Computed values

With MS2, we obtain for Y2MnCo3 (R-3m, no. 166) a calculated band gap of 0.0 eV.

With rVV10, we obtain for C7H6N4O (P-1, no. 2) a calculated band gap of 2.0 eV.

With HSE06, we obtain for InGeP (P6_3mc, no. 186) (-3% biaxial strain in the (11-20) plane) a calculated band gap of 0.0 eV.

Calculations on NaCdF3 (R3c, no. 161) (-2% uniaxial strain along [11-20]) with LDA yield a calculated band gap of 3.2 eV.